{"compound": "orthorhombic Ca5Ga2Sb6 (100)", "space_group": "#55", "system": "top layer Ca (out of CaGa), then Ga (out of CaGa) and Sb", "method": "r²SCAN+rVV10", "surface energy per unit area [J m-2]": 0.88}
{"compound": "Aurivillius-phase SrBi2Nb2O9 (110)", "space_group": "#36", "system": "top layer O, then Bi, O and NbO", "method": "r2SCAN meta-GGA", "surface energy per unit area [J m-2]": 1.01}
{"compound": "Y2B3C2", "space_group": "Cmmm", "system": "(110) surface, ending in Y over B", "method": "r2SCAN meta-GGA", "surface energy per unit area [J m-2]": 1.86}
{"compound": "tetragonal Ag4TeS5 (110)", "space_group": "#87", "system": "top layer Ag, then S, S, Ag and TeS", "method": "r2SCAN meta-GGA", "surface energy per unit area [J m-2]": 0.42}
{"compound": "rhombohedral NaHoSe2 (10-14)", "space_group": "#166", "system": "top layer NaHoSe2, then NaHoSe2", "method": "r²SCAN+rVV10", "surface energy per unit area [J m-2]": 0.57}
{"compound": "orthorhombic SrRh2B2 (111)", "space_group": "#70", "system": "top layer Sr, then B", "method": "r2SCAN meta-GGA", "surface energy per unit area [J m-2]": 1.22}
{"compound": "orthorhombic Ba2IrCuAl4 (100)", "space_group": "#38", "system": "top layer a half layer of BaCu, then Al", "method": "r2SCAN meta-GGA", "surface energy per unit area [J m-2]": 1.09}
{"compound": "double perovskite Ba2LuSbO6 (110)", "system": "top layer 2 O, then Ba2LuSbO2", "method": "r2SCAN meta-GGA", "surface energy per unit area [J m-2]": 1.65}
{"compound": "Ba4Y2Fe2O11", "space_group": "Pmc21", "system": "(110) surface, ending in O over 2 O", "method": "r²SCAN+U", "surface energy per unit area [J m-2]": 1.02}
{"compound": "TiRuO4", "space_group": "Cmmm", "system": "(010) surface, ending in O over TiRuO2", "method": "r2SCAN meta-GGA", "surface energy per unit area [J m-2]": 0.88}
{"compound": "orthorhombic Ba2LaAlTe5 (100)", "space_group": "#36", "system": "top layer a half layer of Ba2LaAlTe5, then Ba2LaAlTe5", "method": "r²SCAN+rVV10", "surface energy per unit area [J m-2]": 0.70}
{"compound": "cubic LaCr2Al20 (110)", "space_group": "#227", "system": "top layer a half layer of CrAl, then 2 Al", "method": "r2SCAN meta-GGA", "surface energy per unit area [J m-2]": 1.19}
{"compound": "cubic K2PbNi(NO2)6 (110)", "space_group": "#202", "system": "top layer O, then 2 O, 2 N, O and 2 O", "method": "r²SCAN+U", "surface energy per unit area [J m-2]": 0.42}
{"compound": "tetragonal CaCuAuSi2 (112)", "space_group": "#119", "system": "top layer Si, then CaCuAu", "method": "r2SCAN meta-GGA", "surface energy per unit area [J m-2]": 1.05}
{"compound": "monoclinic Mg2V2O7 (011)", "space_group": "#15", "system": "top layer 2 O, then O", "method": "r2SCAN meta-GGA", "surface energy per unit area [J m-2]": 0.65}
{"compound": "TlFe2S2", "space_group": "Cmcm", "system": "(150) surface, ending in S over TlFe2", "method": "r2SCAN meta-GGA", "surface energy per unit area [J m-2]": 0.49}
{"compound": "orthorhombic Y3Ru (010)", "space_group": "#62", "system": "top layer Y, then YRu", "method": "r2SCAN meta-GGA", "surface energy per unit area [J m-2]": 1.06}
{"compound": "tetragonal Ca2MnO4 (110)", "space_group": "#142", "system": "top layer O, then Ca4Mn2O6", "method": "r²SCAN+U", "surface energy per unit area [J m-2]": 1.30}
{"compound": "monoclinic Hg2SnS2Br2 (100)", "space_group": "#14", "system": "top layer Br, then SnS", "method": "r²SCAN+rVV10", "surface energy per unit area [J m-2]": 0.28}
{"compound": "tetragonal TmZnSn2 (001)", "space_group": "#129", "system": "top layer a half layer of Sn, then Tm", "method": "r2SCAN meta-GGA", "surface energy per unit area [J m-2]": 0.99}
{"compound": "orthorhombic ZrTa2C3 (010)", "space_group": "#71", "system": "top layer ZrTa2C3, then ZrTa2C3", "method": "r2SCAN meta-GGA", "surface energy per unit area [J m-2]": 1.70}
{"compound": "G-phase Ti6Co7Al16 (100)", "system": "top layer a half layer of Co, then Ti", "method": "r2SCAN meta-GGA", "surface energy per unit area [J m-2]": 2.19}
{"compound": "Ni2Pd5", "space_group": "I4/mmm", "system": "(101) surface, ending in Pd over Ni", "method": "r2SCAN meta-GGA", "surface energy per unit area [J m-2]": 1.82}
{"compound": "tetragonal CaZn2Si2 (103)", "space_group": "#139", "system": "top layer Zn, then Si", "method": "r2SCAN meta-GGA", "surface energy per unit area [J m-2]": 0.72}